At the vdW-DF-cx level, Mg2Ag3In in P-3m1 (remark: doubtful: it includes the strain energy of another functional's geometry) shows a formation enthalpy of -0.20 eV per atom.
At the mBEEF level, V₃GaC (vanadium gallium carbide) in Cmcm (remark: doubtful: it includes the strain energy of another functional's geometry) shows a formation enthalpy of -0.47 eV per atom.
According to PBEsol, Mg3PdZn in C2/m has a formation enthalpy of -0.31 eV per atom.
According to PBEsol, Y₄Hf₂AsP₅ in C2/m has a formation enthalpy of -1.55 eV per atom.
According to PET-OMat-S (machine-learned potential), the Ti-Fe-Co-In compound Ti₈FeCo₃In₄ in P1 has a formation enthalpy of -0.27 eV per atom.
At the r2SCAN+SOC level, the Mg-Hf-Zr-Pd compound MgHfZrPd in P4mm (remark: doubtful: it includes the strain energy of another functional's geometry) shows a formation enthalpy of -0.41 eV per atom.
At the WC level, the Mg-Sc-Pd compound MgSc₂Pd₃ in P3̄m1 (remark: doubtful: it includes the strain energy of another functional's geometry) shows a formation enthalpy of -0.88 eV per atom.
According to PET-OMAD-S (machine-learned potential), Pt5P2 in C2/c has a formation enthalpy of -0.42 eV per atom.
At the mBEEF level, Sr₂Au₂Ge₃ (strontium gold germanide) in Cmcm (remark: doubtful: it includes the strain energy of another functional's geometry) shows a formation enthalpy of -0.60 eV per atom.
According to PET-OMat-S (machine-learned potential), the Cu-Sn compound Cu₂Sn₃ in R3̄c has a formation enthalpy of 0.04 eV per atom.
At the PBEsol level, Ga₃Al₅PAs₇ in Pm shows a formation enthalpy of -0.41 eV per atom.
According to mBEEF, W₆P₅N in P6̄2m has a formation enthalpy of -0.13 eV per atom.
At the HSE06 level, the Ca-Ir-In compound Ca₂Ir₂In in P4/mbm (remark: doubtful: it includes the strain energy of another functional's geometry) shows a formation enthalpy of -0.42 eV per atom.
At the r²SCAN level, the Mg-Sc-Ir compound MgSc₂Ir in Fm3̄m shows a formation enthalpy of -0.63 eV per atom.
According to HSE06, PtPd4Ni4 in I4/mmm (remark: doubtful: it includes the strain energy of another functional's geometry) has a formation enthalpy of -0.18 eV per atom.
At the PBEsol level, the Sr-Pt-Au compound Sr₆Pt₂Au in P3̄1m shows a formation enthalpy of -0.56 eV per atom.